Simulation summary

polar Pca2₁ Hf0.5Zr0.5O2 with anion-site N at 3.12% and charge-compensating O vacancies at 1.56% of the O sites, (001) film, -2% biaxial strain, Hf16Zr16O61N2 SQS cell, homogeneous polarization switching via Pbcm with O crossing the cation planes; LDA (remark: the same calculation in r2SCAN+rVV10 missed its lab check; real films switch at far lower fields); intrinsic coercive field from max. dE/dP along the path, forward switching: 20.6 MV/cm; backward-switching intrinsic Ec, from the steepest gradient of the energy–polarization path: 20.8 MV/cm
neutral Os atom interacting with a neutral Ir atom in vacuum, state: lowest found, ratio: interaction energy / unscreened nuclear repulsion energy; scalar-relativistic r2SCAN (remark: not checked against measurements; lacks spin-orbit coupling, which matters here); screening function at r = 1.1 Å: 0.00236; screening function at r = 1.2 Å: 0.00154; screening function at r = 1.3 Å: 0.000985; screening function at r = 1.4 Å: 0.000605; screening function at r = 1.5 Å: 0.000349; screening function at r = 1.6 Å: 0.000178
fluorinated monoclinic ZrO2(-111) (F: 18.0 nm⁻²), etch step HBr(g) → Br (on 1 Zr) + H (on 1 O), with the surface's Zr-F and Zr-F formed, and O-Zr and Zr-F parted (HBr splitting its H-Br bond, starting over Zr and O), 1.33 nm² slab model; RPBE//r2SCAN+rVV10 (remark: not checked against measurements; a higher saddle may lie on the way; a lower path may exist; the saddle covers only a later part of the step; the surface is metastable, as it has a lower form); activation energy from the adsorbed state: 1.14 eV; transition-state energy relative to the separated reactants: 1.39 eV; ΔE‡_overall (maximum of Ej − Ei with state j after state i): 1.46 eV
Sn-O bond breaking by H2O, with assistance from NH3, in the water-solvated Sn(OH)3-OSn(OH)3 cluster model of SnO2, 1 M etchant, +3 explicit H2O, hydrolytic cleavage; LC-ωPBE-D3(BJ)/SMD//B3LYP-D4 (remark: this method missed its lab check; the metal has fewer neighbors than in many solids, so may react far more easily than its film; the metal may hold too few waters; ωB97M-V's barriers on metals are below measured ones; forms with a further bridge, which can be much lower, were left out); Gibbs free energy barrier at 25 °C (largest rise from the reactants or any preceding minimum): 48.0 kJ/mol; log10 of the reaction rate per bond in 1/s from the Eyring equation at 25 °C with 1 M etchant: 4.4
NbP in I41md, free-standing 1.84 nm thick (100) film, 11 atomic layers, 300 K, current along [010]; RPBE on rescaled r2SCAN geometries (remark: not checked against measurements; functionals differ widely on its moments; very sensitive to the Fermi level; another spin state competes); ballistic conductance per unit width at E − EF = -0.2 eV: 7.58 G₀/nm; ballistic conductance per unit width at E − EF = -0.1 eV: 6.25 G₀/nm; ballistic conductance per unit width at E − EF = +0.1 eV: 4.76 G₀/nm; ballistic conductance per unit width at E − EF = +0.2 eV: 4.81 G₀/nm
gold diffusion along the CSL heterointerface of Rh(111) and Al-terminated α-phase Al2O3(0001), 3:1 coincidence cell, rotation angle 30°, Al2O3 strained by -2.2% and -2.2%; PBEsol (remark: the same calculation in r2SCAN missed its lab check; an idealized interface; the cell's two interfaces act on each other across the thin layer); Q = E_f + Em along [-101] (E_f = 0 if no defect must form): 2.73 eV; Q = E_f + Em along [1-21] (E_f = 0 if no defect must form): 2.73 eV; minimum activation energy over directions, referenced to bulk diffusion: -1.08 eV; ΔQ + E_seg for the direction of lowest activation energy, with ΔQ = Qgb − Q_bulk: -1.32 eV
hafnium(IV) silicate in No. 141, N–Si defect pair (N_O–Si_Hf), ground-state structure at each charge state q; DD-r2SCAN (remark: the supercell may bias an open shell's anisotropy; not checked against measurements); algebraically smallest eigenvalue of Pij, the elastic dipole tensor, in the 0 charge state (positive if the crystal expands): -24.1 eV; intermediate eigenvalue of the elastic dipole tensor in charge state 0 (positive for lattice expansion): -18.7 eV; maximum eigenvalue of the elastic dipole tensor Pij for q = 0 (positive = expansive): 2.2 eV
bare θ-TaN(0001), Ta termination, ordered monolayer of the phosphonic acid C4H11O3P (R-PO(OH)2 → RPO3H* + ½ H2, R = butyl), 4.48 × 10¹⁴ molecules/cm², 1 per cell; rev-vdW-DF2; number of gauche defects in the chains: 0 per cell; average number of bonds anchoring the adsorbate to the surface: 3 per molecule; avg. bond length, adsorbate O to substrate Ta: 2.24 Å
intact Si–N bond close to the Si3N4/polar-face Al0.25Ga0.75N interface, 1.1 Å into the amorphous Si3N4 from interface 2, the N face, (000-1), of Al0.25Ga0.75N against Si3N4, total charge 0, reaction: Si-N + HF → Si-F + H-N; HISS + transition-state theory with a kT/h prefactor (remark: one path at one site in one model; the bonds that change differ from those named; may include a change elsewhere in the stack; not checked against measurements); log₁₀ of the forward reaction rate (s⁻¹) including zero-point energy at 125 °C: -25.8; log₁₀ of the forward reaction rate (s⁻¹) including zero-point energy at 400 °C: -9.7; base-10 logarithm of the reverse rate constant (s⁻¹) including zero-point energy at 125 °C: -35.1; base-10 logarithm of the reverse rate constant (s⁻¹) including zero-point energy at 400 °C: -15.3
Ga DB (As_2O back-bonded) near Al2O3/In0.5Ga0.5As(001) with cation termination, 0.5 Å into the In0.5Ga0.5As from interface 2, the lower cation-terminated (001) face of In0.5Ga0.5As against Al2O3, total charge -1, reaction: Ga-H → bare Ga + H in a nearby bond; HISS + transition-state theory with a kT/h prefactor (remark: one path at one site in one model; the bonds that change differ from those named; not checked against measurements); log₁₀ of the forward reaction rate (s⁻¹) including zero-point energy at 125 °C: -5.4; log₁₀ of the forward reaction rate (s⁻¹) including zero-point energy at 400 °C: 2.3; base-10 logarithm of the reverse rate constant (s⁻¹) including zero-point energy at 125 °C: 7.8; base-10 logarithm of the reverse rate constant (s⁻¹) including zero-point energy at 400 °C: 10.1
α-cristobalite SiO2(101) surface with 4.9 single silanol groups per nm², band of the O-H stretch of OH bonded to Hf (the 3rd highest in wavenumber of 3 such; one mode per cell) at the reacting site before the step Hf-O-H* + Ti(OMe)4 → Hf-O-Ti(OMe)3* + MeOH (earlier: HfCl4 binds at O-H and loses Cl as HCl, then H2O replaces the grafted group's Cl with OH, releasing HCl (three times)), A_cell = 1.6 nm²; r2SCAN+rVV10 (remark: such values missed their lab check in r2SCAN+rVV10); harmonic normal-mode frequency: 3807 cm⁻¹; anharmonic wavenumber ν̃_anh (Morse approximation): 3623 cm⁻¹; vibrational wavenumber in the harmonic approximation with hydrogen exchanged for deuterium: 2771 cm⁻¹
N-on-O substitution close to the Al2O3/GaN(0001) heterointerface, a-Al2O3 on Ga-face GaN(0001), interface 1, 1.1 Å into the a-Al2O3, 2 Al + 1 Ga neighbours; TASK (remark: one site in one model; one charge is only metastable; includes a wider rearrangement of the stack; its depth differs with its charge; the same calculation in HSE06 missed its lab check); ε(+1/0) − E_VBM, GaN: -1.77 eV
C on Si's site near the interface of SiO2 on 4H-SiC(11-20), 0.6 Å into the amorphous SiO2 from interface 2, at a site bonded to 1 C + 3 O; HSE06 (remark: one site in one model; involves a charge that breaks a bond of the interface's own; its depth differs with its charge); net magnetic moment (spin only) in charge state -2: 0.00 Bohr magnetons; d_min of the C atom (bond to O, q = -2): 1.186 Å; intrinsic atomic orbital charge, C atom, q = -2: 0.74 e
CH3 adsorbed on Al-terminated γ-TiAl(110) precovered with 7.3 I per nm², lateral cell area: 1.37 nm²; rev-vdW-DF2 (remark: this method missed its lab check on clean surfaces; the surface itself rearranges; the layer rearranges into a lower form than its reference; the layer has a lower arrangement that the search missed; the search may have missed a lower arrangement of the layer; may include a further rebuilding of the surface); chemisorption or physisorption energy (negative if bound): -1.47 eV
0.25 ML O(hcp)/Ru(0001)-(2×2), C atom (bonded to H and 2 C, and to Ru of the surface; one of 2 alike) of intact adsorbed Pt(MeCp)Me3, coverage 0.99 × 10¹⁴ cm⁻²; RPBE ΔSCF on r2SCAN+rVV10 geometries (remark: not checked against measurements; partly dissociated, with a bond stretched by over 18%); core-level C 1s binding-energy shift (relative to C bonded to H, 2 C and Pt in gaseous Pt(MeCp)Me3, a mean over 2 such atoms, after adding the adsorbate-free surface's work function): -1.59 eV
dissociation of adsorbed N2O into adsorbed NO and N on the Ir(111) surface precovered with 1.9 MeCp ligands per nm², lateral cell area: 1.61 nm²; harmonic transition-state theory on RPBE//rev-vdW-DF2 (remark: the barrier may be too high, as the path starts above the reactants' lowest state); common logarithm of the rate constant of the back reaction in s⁻¹ per site, at 300 °C and unit coverages: 1.7; log10 of the unblocked reaction probability per gas-surface encounter at 300 °C (no blocking by the layer): -8.2